{"formula": "ordered Hf0.5Zr0.5C", "sg": "P4/mmm, No. 123", "xc": "PET-OMAD-S (machine-learned potential)", "bulk modulus B_0 [GPa]": 224}